First-principles data

According to r²SCAN-L, ordered MgTe0.5Se0.5 in No. 123 has a MgSe–MgTe mixing energy (Fm-3m endmembers as reference) of 54.51 meV per atom.